Calculated properties

compound	case	method	remark	result
amorphous In-Zn oxide (In:Zn = 2:1)	Zn atom (bonded to 4 O; 3.71 Å from the defect) at interstitial H (charge -1; as H on metal; nearest metals In at 1.8 Å, In at 2.0 Å, Zn at 2.9 Å, Zn at 3.1 Å and In at 3.4 Å)	HSE06 on r²SCAN geometries	such values missed their lab check; a learned potential made the glass; usually not the lowest form at this charge	C_Q (e²qQ/h) of ⁶⁷Zn 9.8 MHz
amorphous oxide of In and Zn in the atomic ratio 1:2	Zn atom (bonded to 5 O; to 4 O without the defect; 3.45 Å from the defect) at an O vacancy holding one H (charge -1; as H on metal; the missing O was bonded to 2 In and 2 Zn; nearest metals In at 1.9 Å, Zn at 2.1 Å, Zn at 2.1 Å, In at 2.2 Å and Zn at 3.5 Å)	HSE06 on r²SCAN geometries	such values missed their lab check; a learned potential made the glass; it may ionize in a larger cell; metals trap two of the electrons, and in HSE06 such forms are almost never as stable as charge +1	C_Q (e²qQ/h) of ⁶⁷Zn -18.3 MHz
amorphous multicomponent oxide with In, Ga and Zn cations in a mole ratio of 1:1:4	Zn atom (neighbours O at 1.98, 1.98 and 1.99 Å; H at 1.59 Å; nearest metal Zn at 2.95 Å; 1.59 Å from the defect) at an O vacancy holding one H (charge -1; as H on metal; the missing O was bonded to 1 Ga and 2 Zn; nearest metals Zn at 1.4 Å, Ga at 1.8 Å, Zn at 2.0 Å, Zn at 3.4 Å and In at 3.6 Å)	HSE06 on r²SCAN geometries	such values missed their lab check; a learned potential made the glass; it may ionize in a larger cell; metals trap two of the electrons, and in HSE06 such forms are almost never as stable as charge +1	C_Q (e²qQ/h) of ⁶⁷Zn -19.4 MHz; quadrupole asymmetry parameter η 0.64
amorphous In-Ga-Zn oxide (In:Ga:Zn = 5:1:6)	Zn atom (bonded to 4 O at 1.90 to 2.19 Å), defect-free, quenched sample 5	LAK on r²SCAN geometries	such values missed their lab check; a learned potential made the glass; the sign means little, as η is near 1	C_Q (e²qQ/h) of ⁶⁷Zn 26.5 MHz
amorphous oxide of In and Zn in the atomic ratio 1:1	Zn atom (bonded to 4 O at 1.92 to 2.06 Å), quenched, defect-free, sample ID 7	LAK on r²SCAN geometries	such values missed their lab check; a learned potential made the glass	C_Q (e²qQ/h) of ⁶⁷Zn 21.7 MHz
amorphous oxide of Ga and Zn in the atomic ratio 1:2	Zn atom (bonded to 4 O; 3.62 Å from the defect) at an O vacancy holding one H (charge +1; as H on metal; the missing O was bonded to 2 Ga and 1 Zn; nearest metals Zn at 1.9 Å, Ga at 2.0 Å, Ga at 2.4 Å, Zn at 3.2 Å and Ga at 3.3 Å)	HSE06 on r²SCAN geometries	such values missed their lab check; a learned potential made the glass; the sign means little, as η is near 1	C_Q (e²qQ/h) of ⁶⁷Zn 14.2 MHz
amorphous In-Ga-Zn oxide (In:Ga:Zn = 2:1:3)	Zn atom (bonded to 4 O; 3.61 Å from the defect) at an O vacancy holding one H (charge +1; as H on metal; the missing O was bonded to 2 In and 2 Zn; nearest metals Zn at 2.0 Å, In at 2.3 Å, In at 2.3 Å, Zn at 3.0 Å and Zn at 3.1 Å)	HSE06 on r²SCAN geometries	such values missed their lab check; a learned potential made the glass	C_Q (e²qQ/h) of ⁶⁷Zn 14.1 MHz
amorphous oxide of Ga and Zn in the atomic ratio 1:1	Zn atom (bonded to 4 O at 1.93 to 2.02 Å), quenched, defect-free, sample ID 7	r²SCAN with semicore states	such values missed their lab check; a learned potential made the glass	C_Q (e²qQ/h) of ⁶⁷Zn -18.8 MHz